Within r2SCAN, Zr substituting for Ti in TiNbC2 (R-3m) (1 in 7) is found to have an electronic density of states near the Fermi level (within about 0.4 eV) of 0.302 states/eV per atom.
Within SevenNet-l3i5 (machine-learned potential), IGZO (R3m, no. 160) is found to have a volume per atom of 12.2 A^3/atom.
ordered P2Se0.5S2.5 (Cm, no. 8) was studied in r²SCAN+D4, where its volume per atom equals 20.6 A^3/atom.
Within MACE-MPA-0 (machine-learned potential), the (010) surface of Hf2TiCN2 (Imm2) (4.5 Å film) is found to have a surface energy per unit area of 1.68 J/m2.
The (11-20) facet of Ga2AlP2As (P3m1, no. 156) (slab thickness = 7.8 Å) was studied in PW91, where its computed energy gap equals 1.18 eV.
Within r2SCAN, the (001) facet of iron (Fm-3m, no. 225) (slab thickness = 3.4 Å) (remark: doubtful: it includes the strain energy of another functional's geometry) is found to have a surface energy per unit area of 3.56 J/m2. When Fe (Im-3m) is measured, the mean surface energy is 1.95 J/m² (in ultra high vacuum or helium).
Within r2SCAN, ordered Ta0.25Nb0.75C (Pm-3m, no. 221) is found to have a volume per atom of 11.2 A^3/atom.
Within PBEsol, a neutral carbon vacancy defect (v(C)) in Al2CS (R-3m, no. 166) (28 atoms/cell) is found to have a mean outward displacement of first-shell atoms from the defect site of 0.135 Å and a maximum host-atom displacement of 0.135 Å.